Compound	Symmetry	Method	avg. Im ε<sub>inter</sub> for λ from 800 to 2500 nm
TaVB<sub>4</sub>	P6/mmm, no. 191	r²SCAN	64
ordered Ag<sub>3</sub>In<sub>0.8</sub>Al<sub>0.2</sub>	P4/mmm, no. 123	r²SCAN	19
Sc5Zn2Ga5	Immm	r²SCAN	31
Pt<sub>12</sub>InSn<sub>3</sub>	P4/mmm, no. 123	r²SCAN	25